Q: What does harmonic transition-state theory on rev-vdW-DF2 give for the reaction MoO2(NH2)Br* → MoO2(NH)Br* + H* on Mo/N-terminated β-Mo2N(001) (remark: this method missed its lab check on barriers)?
A: The log10(kf/s⁻¹) at 200 °C is -1.1, the log10(kf/s⁻¹) at 300 °C is 1.5 and the log10(kf/s⁻¹) at 400 °C is 3.2.

Task: estimate the a mean-field microkinetic model on rev-vdW-DF2 (worse than guessing on published processes) result for thermal ALD of WSi2 on Si-terminated tetragonal WSi2(112) from W(C6H6)2, then SiH2I2 (doses: 10 Pa for 2 s then 100 Pa for 10 s, with 5 s purges) (remark: this model missed its lab check; the model has no sink for the precursor's carbon, so any that stays limits growth; some by-products' volatility is assumed; saturation is unsure, as dense layers rebuild the surface; no growth of WSi2, with solid C favoured; that may be false, as this functional puts deposition too far uphill; not yet steady).
Answer: net growth per cycle (GPC) of Si at 400 °C 0.0072 atoms/nm² and net growth per cycle (GPC) of W at 400 °C 0.00 atoms/nm²

Q: What does DD-r2SCAN give for a nitrogen-on-silicon antisite in beta-Si₃N₄ (P6₃/m, #176) (net spin 0 μB at charge -1 and 1 μB at charge -2) (remark: such values missed their lab check)?
A: The classical (Franck-Condon) emission energy for radiative electron capture at charge -1 is 2.43 eV, the vertical photoionisation energy for electron release from charge state -2 is 4.80 eV, the Eem for hole capture at q = -2 (vertical, if radiative) is 2.15 eV and the vertical valence-band-to-defect transition energy, initial charge -1 is 4.52 eV.

Task: estimate the HSE06 (partly with r2SCAN force constants) + T-matrix and Boltzmann transport result for phosphorus incorporated on the boron sublattice in c-BN (neutral) (remark: the same calculation in r2SCAN missed its lab check; from a small supercell, whose images affect the defect strongly).
Answer: number density of defects degrading the 300 K lattice thermal conductivity by 10% 4.9e+18 cm⁻³ and number density of defects degrading the 300 K lattice thermal conductivity by 50% 7.3e+19 cm⁻³

Task: estimate the HSE06 hybrid DFT result for a vacant O site with 2 N occupying 2 adjacent O sites, near the amorphous SiO₂/amorphous InGaZnO₄ interface (1.3 Å into the amorphous InGaZnO4 from interface 1) (remark: one site in one model; the defect moves or rebonds away from this site).
Answer: net spin moment of the cell at charge +3 1 Bohr magnetons and maximum Hirshfeld spin moment on a single atom (N), charge state +3 0.69 Bohr magnetons

Task: estimate the LAK result for TiN(001)/m-HfO₂(010)/TiN(001) stack with 7.5 excess O nm⁻² and an interstitial H (6.6 Å from the electrode's outer plane at interface 1, in the monoclinic HfO2, 9.4×10¹³ per cm²) (remark: one site in one model).
Answer: charge state of the defect when the electrode sets the Fermi level 1 e, electron transfer to the electrode from the defect (QTAIM/Bader), number of electrons 0.37 and Bader effective charge of the H atom (negative = electrons gained) 0.58 e

Task: estimate the PBEsol on HSE06 geometries result for the vacancy-gallium pair (V_{Zn}–Ga_{Zn}) in InGaZnO₄ (P2/m, #10) (Ga and Zn ordered in rows, charge 0, spin 1/2, about Cs symmetry) (remark: this charge is never the stable one).
Answer: summed spin population Σρ(Ga) -0.01 electrons, summed spin population Σρ(In) -0.01 electrons, summed spin population Σρ(O) 0.98 electrons and summed spin population Σρ(Zn) 0.04 electrons

Q: What does r2SCAN ΔSCF give for an In atom (neighbours O at 2.10, 2.12, 2.16, 2.19 and 2.35 Å; nearest metal Ga at 2.87 Å; 3.74 Å from the defect) at an O vacancy (charge +2; the missing O was bonded to 2 Ga and 1 Zn; nearest metals Ga at 1.8 Å, Zn at 2.0 Å, Ga at 2.7 Å, Zn at 3.0 Å and Zn at 3.5 Å) in amorphous 1:3:6 indium-gallium-zinc oxide (remark: not checked against measurements; a learned potential made the glass; includes a lasting rearrangement of the glass; without the cell's charged background, about 0.2 eV higher per unit of positive charge)?
A: The ΔEB(In 3d) with respect to the pristine-film In average is 0.53 eV.

Q: What does rev-vdW-DF2//r2SCAN+rVV10 give for the etch step (*O)2HfF2 + HCl(g) → (*O)HfClF2···*OH (HCl adding across the Hf-O back bond; once the site has reacted with 1 HF; Hf in place of the reacting Si atom; the site also has a dative bond to *OH) on hydroxylated α-cristobalite SiO₂(101) (4.9 OH/nm², single silanols) (1.63 nm² cell) (remark: not checked against measurements)?
A: The adsorption energy E_ads before reaction (negative = exothermic) is -0.38 eV, the energy of reaction (infinitely separated reactants to product) is -0.45 eV and the reaction energy from separated reactants to product at the most favorable site found is -0.59 eV.

Task: estimate the r2SCAN meta-GGA result for zirconium incorporated on the aluminum sublattice in CuAu-ordered Ga₀.₅Al₀.₅As (P4̄m2, #115) (an ordered alloy).
Answer: zirconium Bader net charge at a total defect charge of +1 1.79 e and zirconium Bader net charge at a total defect charge of 0 1.61 e

Task: estimate the r2SCAN meta-GGA result for N on O's site next to interstitial Li in monoclinic HfO2 (P21/c) (in its lowest form at each charge) (remark: the pair may not be bound; not checked against measurements).
Answer: P_min (q = +2, EF at VBM), lowest principal value of the elastic dipole tensor Pij (P > 0 for expansion) 2.5 eV, elastic dipole P_mid (intermediate eigenvalue, positive for outward expansion of the crystal), charge +2, EF = VBM 11.2 eV and highest principal component of the elastic dipole tensor, P_max (charge state +2, Fermi level at the valence band maximum, positive for expansion of the host) 12.0 eV

Task: estimate the rev-vdW-DF2 result for an ordered monolayer of the thiol C4H10S (R-SH → RS* + ½ H2, R = butyl) on pristine Ir(111) (4.49 molecules per nm², 2 per cell) (remark: not checked against measurements; a thicker slab probably binds a little more strongly).
Answer: per-molecule reaction energy ΔEr (from the uncoated surface and gaseous reactant, ΔEr < 0 favorable) -1.98 eV and ΔE_rxn per unit area (vs uncoated surface + gas, negative if exothermic) -8.9 eV/nm²

Q: What does HSE06 + transition-state theory with r2SCAN prefactors give for V_O in a-In-Ga-Zn-O (In:Ga:Zn = 3:2:1) (174-atom sample no. 1) (remark: a learned potential made the glass; not checked against measurements)?
A: The activation energy of diffusion for the defect in the +2 charge state, 100–400 °C is 1.50 eV and the Arrhenius pre-exponential of the diffusivity as log10(D0 in cm²/s), q = +2, T = 100–400 °C is -0.2.

Task: estimate the r2SCAN meta-GGA result for the oxygen-lithium pair (Oᵢ–Liᵢ) in Si (charge +1, Cs symmetry, atom: the defect's Li, with 1 O and 10 Si as neighbours).
Answer: maximum eigenvalue of the atom's 3×3 on-site Hessian block (all other atoms frozen) 6.60 eV/Å², intermediate principal value of the onsite force-constant tensor Φii (all other atoms clamped) 3.30 eV/Å² and self-force constant along the softest principal axis with the rest of the lattice frozen 3.28 eV/Å²

Task: estimate the HSE06 (partly with r2SCAN force constants) + T-matrix and Boltzmann transport result for fluorine incorporated on the arsenic sublattice in InAs (charge +2, F relaxed off the site, no free-carrier scattering, 1e20 defects/cm³) (remark: the same calculation in r2SCAN missed its lab check on dopants that give free carriers; the defect's scattering is probably a little low).
Answer: suppression of the phonon thermal conductivity at room temperature 66 % and defect contribution to the thermal resistivity at room temperature 73 m K/kW

Q: What does HSE06 + Boltzmann transport with a constant relaxation time give for CoSn-type RhPb (r2SCAN structure) (remark: the same calculation in r2SCAN missed its lab check on Hall coefficients for a constant mean free path; so anisotropic that a polycrystal's value can lie far from the mean)?
A: The ordinary RH at 295 K (H ∥ a, low-field limit, negative if electron-like) is 3.18 ×10⁻¹⁰ m³/C, the initial slope dρ_H/dB of the ordinary Hall resistivity at 295 K for B ∥ c (negative if electron-like) is -10.1 ×10⁻¹⁰ m³/C and the 295 K ordinary Hall coeff. (low field, avg. over directions, − for electrons, + for holes) is -1.23 ×10⁻¹⁰ m³/C.

Q: What does DFT (PBEsol) give for monolayer WSe₂ with an adsorbed Pd_2 cluster (lowest form found, unreacted with the surface) (remark: the same calculation in r2SCAN+rVV10 missed its lab check)?
A: The −E_form per atom of the adsorbed cluster, relative to isolated adatoms (positive = stable) is 0.06 eV, the E_(N−1) + E1 − EN (adsorbed clusters and isolated adatom) is 0.11 eV, the excess energy per atom relative to the bulk metal is 2.00 eV and the Eb/n relative to isolated gas-phase atoms (positive = bound) is 2.45 eV.

Task: estimate the PBE0-D3(BJ)//ωB97X-D3(BJ) result for the gas-phase reaction Hf(CH3)2Cp2 + cyclo[CH2SiH2CH2SiH2] → Hf(CH2SiH2CH2SiH2CH3)(CH3)Cp2 (second reactant: a molecular model of a carbosilane ring of two Si; surface modeled: a low-k organosilicate) (remark: not checked against measurements; another of the model's groups binds in the highest saddle, which may lie too low).
Answer: enthalpy of activation at 298 K (singlet pathway, from separated reactants) 143.5 kJ/mol

Task: estimate the ωB97M-V/SMD//B3LYP-D4 result for the aqueous cleavage of the Si-H bond of Si(SiH3)F2-H (a cluster model of silicon) by HF (3 further explicit waters, etchant at 1 mol/L, associative path) (remark: this method missed its lab check; the change with temperature is unreliable).
Answer: Gibbs free energy of activation ΔG‡ at 80 °C for the greatest climb from the reactants or any previously reached minimum 60.1 kJ/mol and log10 of the Eyring rate constant per bond (s⁻¹) at 80 °C and 1 M etchant 4.0

Task: estimate the ωB97M-V//ωB97X-D3(BJ) result for the gas-phase dissociation GeH2(AsH3)⁻ (rearranged) → GeH(AsH3)⁻ (rearranged) + H (remark: not checked against measurements).
Answer: energy of dissociation at 0 K 0.94 eV

Q: What does HSE06-D3(BJ)//r2SCAN+rVV10 give for the etch step (*Ge)2GeBr2 + HBr(g) → (*Ge)GeBr3 + *GeH (HBr breaking the Ge-Ge back bond; once the site has reacted with 1 Br2) on Ge(100)-(2×1):Br with one Br per dimer atom (1.28 nm² cell) (remark: not checked against measurements; includes the strain of a crowded layer; one ligand starts as a bridge to another atom)?
A: The adsorption energy E_ads before reaction (negative = exothermic) is -0.24 eV and the reaction energy from separated reactants to product at the most favorable site found is 0.62 eV.

Task: estimate the r2SCAN+rVV10 result for the reaction Hf(NMe2)4 → C8H23HfN4* + H* (by C-H scission; Hf(NMe2)4 = tetrakis(dimethylamido)hafnium) at a full inhibitor layer of butanal (bound by butanal → C4H7O* + ½ H2; 3.8 per nm²) on bare Ru(0001) (1.57 nm² cell) (remark: not checked against measurements).
Answer: TS energy relative to separated reactants 0.54 eV, surface reaction barrier starting from the adsorbed state 1.30 eV and inhibitor-induced shift in transition-state energy (inhibited minus uninhibited surface, each at its best site) 4.11 eV

Task: estimate the BEEF-vdW on rescaled rev-vdW-DF2 geometries result for substitutional Sn at the Pt site 4.0 Å below the Si-terminated PtSi(011) surface (axes b < a < c) (remark: the same calculation in rev-vdW-DF2 missed its lab check on pure metals; metastable, as a structure with a displaced host atom lies lower).
Answer: substitutional energy of Sn at the Pt site (reference states: crystalline α-Sn and Pt) 3.75 eV

Q: What does r2SCAN meta-GGA give for tin incorporated on the strontium sublattice in cubic perovskite SrTiO₃?
A: The tin Bader net charge at a total defect charge of +2 is 2.47 e and the tin Bader net charge at a total defect charge of 0 is 1.45 e.